Computed values

crystal; symmetry; case; theory; remark; result
(100) silicon with a 2×1 dimer reconstruction and every dimer atom singly Cl-terminated; -; etch step (*Si)2(*SiCl)Si• + CF3I(g) → (*Si)2(*SiCl)SiI + CF3(g) (the dangling bond taking I from CF3I), 1.18 nm² supercell; RPBE//r2SCAN+rVV10; "r2SCAN+rVV10 missed its lab check on barriers; no saddle was found; semilocal DFT tends to lower or remove radicals' barriers"; overall energy barrier (largest increase from any state to a subsequent one, including desorption) 0.00 eV
crystalline germanium (Fd-3m) with 6.8×10²⁰ cm⁻³ of lead impurities occupying 1.56% of the lattice sites; -; regularly spaced neutral dopants, constrained to the pristine r2SCAN cell, no SO coupling, CBM assigned to the L point; TASK on r2SCAN geometries; not checked against measurements; Ω_cell × rms electron–dopant matrix element Mkk′ for k and k′ 0.96 Å⁻¹ apart at 0.02 eV from the band edge 38 eV Å³
gas-phase reaction SiCl3(CH2CH2CH3) + cyclo[OSiH2OSiH2OSiH2OSiH2] → SiCl2(CH2CH2CH3)(OSiH2OSiH2OSiH2OSiH2Cl); -; "second reactant: a molecular model of a siloxane ring of four Si; surface modeled: silica"; ωB97X-D3(BJ); -; "entropy of the singlet transition state relative to the separated reactants at 298 K and 1 bar -220.8 J/(mol K); change in zero-point energy on going from the free reactants to the singlet transition state 7.0 kJ mol⁻¹"
Ag; Fm-3m, no. 225; substitutional Mn on the Ag site at the (111) intrinsic stacking fault; r²SCAN; not checked against measurements; E_seg at the site nearest the fault plane, negative for binding 0.003 eV
amorphous indium zinc oxide with an atomic In:Zn ratio of 1:5; -; "O atom (neighbours Zn at 1.97 Å (which has 4 O), Zn at 1.98 Å (4 O), Zn at 2.00 Å (3 O), In at 2.14 Å (5 O); 3.66 Å from the defect) at an O vacancy (charge 0; the missing O was bonded to 1 In and 3 Zn; nearest metals Zn at 1.6 Å, Zn at 1.7 Å, In at 2.2 Å, Zn at 2.6 Å and Zn at 3.1 Å)"; r2SCAN ΔSCF; "not checked against measurements; a learned potential made the glass"; ΔBE(O 1s) relative to the O mean in the defect-free film 0.50 eV
amorphous SiO2 with a surface OH concentration of 4.1 × 10¹⁴ cm⁻²; -; etch step (*O)2Si(OH)2 + H2O(g) + H2O(g) → (*O)Si(OH)3 + *OH + H2O(g) (H2O breaking the Si-O back bond, with a second H2O as the proton's relay), initial Si site coordination: 4 O at 1.60/1.63/1.64/1.64 Å, A_cell = 1.45 nm²; HSE06-D3(BJ)//r2SCAN+rVV10; "r2SCAN+rVV10 missed its lab check on barriers; a higher saddle may lie on the way; one patch of a glass that a learned potential made; one site of one small amorphous model; the surface is metastable, as it has a lower form"; "E(TS) − E(adsorbed state) 1.26 eV; transition-state energy relative to the separated reactants -0.02 eV"
a-Si3N4 with 4.3 NH2 sites and 4.3 NH sites per nm² of surface; -; Cl atom (bonded to Cl, and to N of the surface) of intact adsorbed Cl2, 0.86 nm⁻² coverage; HSE06 ΔSCF on r2SCAN+rVV10 geometries; "not checked against measurements; one small patch, and a learned potential made the glass; the surface is metastable, as it has a lower form; less sure, as electrons probably drifted into a level that the hole pulls down"; ΔEB(Cl 2p3/2) relative to Cl-bound Cl in Cl2 gas -4.02 eV
hydroxylated (-111) surface of monoclinic HfO2 (2.3 μ1-OH and 2.3 bridging OH per nm²) with 6.1 HF per nm² adsorbed; -; surface unit cell of 1.31 nm²; r2SCAN+rVV10; a rebuilt layer, which a real surface needn't reach; "mean q_Bader(O) before modification, lifted surface O bonded to 1 added H atoms -1.25 e; Bader charge after modification (mean), lifted surface O bonded to 1 added H -1.20 e"